With r²SCAN+SOC, we obtain for a W(Sc) center in intermetallic Sc₂Pd₅Al (space group Pbam, orthorhombic) (sublattice concentration 1/8) (remark: doubtful: it includes the strain energy of another functional's geometry) a substitution energy of 4.53 eV. Calculations on a Fe(Mn) center in sodium manganese tin oxide Na₂MnSnO₄ (space group P2/m, monoclinic) (sublattice concentration 1/4) with hybrid DFT (HSE06) (remark: doubtful: it includes the strain energy of another functional's geometry) yield a substitution energy of 0.62 eV. Calculations on Zn substituting for Pd (next to 2 Mo and 10 Pd) in MoPd7 (space group Fmmm) (1 in 28) with r²SCAN+SOC (remark: doubtful: it includes the strain energy of another functional's geometry) yield a substitution energy of -0.53 eV. With DFT-LDA, we obtain for a Hg(Zn) center in zinc bismuth manganese oxide ZnBi₂MnO₆ (space group R3, rhombohedral) (sublattice concentration 1/4) (remark: doubtful: it includes the strain energy of another functional's geometry) a substitution energy of 3.34 eV. Calculations on a Zn(Nb) center in A15 niobium-germanium (sublattice concentration 1/24) with PET-OMat-S (machine-learned potential) yield a substitution energy of 0.65 eV. With r²SCAN+rVV10, we obtain for an Ir(Pt) center (site 1 of 3) in strontium hafnium platinum germanide Sr₂HfPt₄Ge₃ (space group C222, orthorhombic) (sublattice concentration 1/12) (remark: doubtful: it includes the strain energy of another functional's geometry) a substitution energy of 0.27 eV. Calculations on an As(Te) center (site 3 of 3) in ordered Mg₀.₅Zn₀.₅S₀.₆₂₅Te₀.₃₇₅ (space group P3m1, trigonal) (sublattice concentration 1/9) with hybrid DFT (HSE06) (remark: doubtful: it includes the strain energy of another functional's geometry) yield a substitution energy of 1.45 eV. With r²SCAN+D3(BJ)-ATM, we obtain for a Ti(Al) center (site 9 of 9) in ordered In₀.₁Al₀.₉Sb (space group P1, triclinic) (sublattice concentration 1/18) (remark: doubtful: the cell isn't fully relaxed) a substitution energy of 0.94 eV. With BEEF-vdW, we obtain for a Ti(Hf) center in intermetallic HfMoGa₆ (space group P4/mmm, tetragonal) (sublattice concentration 1/4) (remark: doubtful: it includes the strain energy of another functional's geometry) a substitution energy of -0.05 eV. Calculations on an O(Se) center in stannite-type copper cadmium tin selenide (sublattice concentration 1/16) with hybrid DFT (HSE06) (remark: doubtful: it includes the strain energy of another functional's geometry) yield a substitution energy of -0.03 eV. With DFT (PBEsol), we obtain for a Nb(Pd) center in intermetallic Pd₂In₃ (space group P3̄m1, trigonal) (sublattice concentration 1/12) (remark: doubtful) a substitution energy of 2.43 eV. Calculations on a Pb(In) center (next to 2 As and 2 P) in Ga₅In₂P₆As (space group P1, triclinic) (sublattice concentration 1/4) with DFT-LDA (remark: doubtful: it includes the strain energy of another functional's geometry) yield a substitution energy of 1.54 eV. Calculations on a Co(Ni) center in intermetallic NbIrNiZn (space group I4̄m2, tetragonal) (sublattice concentration 1/8) with hybrid DFT (HSE06) (remark: doubtful: it includes the strain energy of another functional's geometry) yield a substitution energy of 0.64 eV. With SevenNet-l3i5 (machine-learned potential), we obtain for a Si(Ti) center in inverse perovskite InTi₃N (sublattice concentration 1/24) a substitution energy of 1.83 eV. With optB86b-vdW, we obtain for a Zn(Mg) center in intermetallic Mg₂HfPd₉ (space group P4/mmm, tetragonal) (sublattice concentration 1/4) (remark: doubtful: it includes the strain energy of another functional's geometry) a substitution energy of 0.68 eV. Calculations on a Pb(Cu) center in Cu₃AsS₄ (space group P4̄3m, cubic) (sublattice concentration 1/12) with BEEF-vdW (remark: doubtful: it includes the strain energy of another functional's geometry) yield a substitution energy of 0.65 eV. Calculations on a F(O) center (site 2 of 2) in AuLa₂LiO₂Te₂ (space group P4̄m2, tetragonal) (sublattice concentration 1/8) with N12 yield a substitution energy of 0.41 eV. With SevenNet-0 (machine-learned potential), we obtain for a Cu(Co) center in cobalt nickel arsenide CoNiAs (space group F4̄3m, cubic) (sublattice concentration 1/8) a substitution energy of 0.32 eV. Calculations on Mn substituting for Ir in Ca5Ir3O12 (space group P-62m) (1 in 6) with vdW-DF-cx (remark: doubtful: it includes the strain energy of another functional's geometry) yield a substitution energy of -2.59 eV. Calculations on Mg substituting for Ca in CaRhGe3 (space group I4mm) (1 in 5) with rMS-RPBEl (remark: doubtful: it includes the strain energy of another functional's geometry) yield a substitution energy of 1.94 eV. With DFT (r2SCAN), we obtain for an Ag(Pt) center in CoPtO₂ delafossite (sublattice concentration 1/7) a substitution energy of 0.80 eV. With PET-OMat-S (machine-learned potential), we obtain for a Hf(Lu) center in lutetium copper oxide LuCuO₂ (space group R3̄m, rhombohedral) (sublattice concentration 1/7) a substitution energy of 0.80 eV. Calculations on Te substituting for As (site 3 of 3) in Ga7P2As5 (space group I-4m2) (1 in 10) with DFT (PBEsol) (remark: doubtful) yield a substitution energy of 1.11 eV. Calculations on a P(O) center (site 2 of 3) in sulfur trioxide (SO₃) (space group P2₁/c, monoclinic) (sublattice concentration 1/24) with rVV10 (remark: doubtful: the cells may differ in a second way, such as a distortion that only some of them made, so their differences needn't come from the stated change) yield a substitution energy of 3.84 eV. With MACE-MPA-0 (machine-learned potential), we obtain for a Na(Ti) center in half-Heusler PtTiGe (sublattice concentration 1/8) a substitution energy of 2.30 eV. Calculations on Nb substituting for Ta in HfZrTaSi6 (space group P2) (1 in 4) with hybrid DFT (HSE06) (remark: doubtful: it includes the strain energy of another functional's geometry) yield a substitution energy of -0.21 eV. Calculations on a W(Hf) center in AlB2-type hafnium diboride (sublattice concentration 1/8) with DFT-LDA yield a substitution energy of 2.66 eV. With DFT-LDA, we obtain for Ge substituting for Mn (next to 3 F and 3 S) in LiMn3S4F2 (space group P-3m1) (1 in 9) (remark: doubtful: it includes the strain energy of another functional's geometry) a substitution energy of -0.10 eV. Calculations on Al substituting for Zn (next to 2 Zn) in Sr3Zn3Ga (space group P-1) (1 in 12) with hybrid DFT (HSE06) (remark: doubtful: it includes the strain energy of another functional's geometry) yield a substitution energy of 0.01 eV. Calculations on a Fe(Rh) center in intermetallic LiRhGa₂ (space group Fm3̄m, cubic) (sublattice concentration 1/8) with DFT-LDA yield a substitution energy of 1.29 eV. With DFT-LDA, we obtain for S substituting for O (site 1 of 2) in Ba2SrO3 (space group Fddd) (1 in 12) (remark: doubtful: it includes the strain energy of another functional's geometry) a substitution energy of 2.12 eV. With SCAN+rVV10, we obtain for an Ag(Pd) center in intermetallic BaPd₂Al₃ (space group P6/mmm, hexagonal) (sublattice concentration 1/12) (remark: doubtful: it includes the strain energy of another functional's geometry) a substitution energy of 1.24 eV.